Simulation summary

When a Fe_{Ge} center in rutile GeO2 (P4_2/mnm, no. 136) (charge -1, spin 5/2, about D2h symmetry, nucleus: Ge with 6 O at 1.84 to 1.93 Å, 2.87 Å from the atom with the most spin, mean of 2 alike) is calculated with HSE06, the ⁷³Ge quadrupolar coupling constant is -25.0 MHz, the EFG asymmetry parameter η is 0.36, the Voronoi spin population of the atom is 0.003 electrons, the s contribution to the site's PAW-sphere spin magnetisation is 0.001 electrons and the PAW-sphere p spin population of the atom is 0.002 electrons.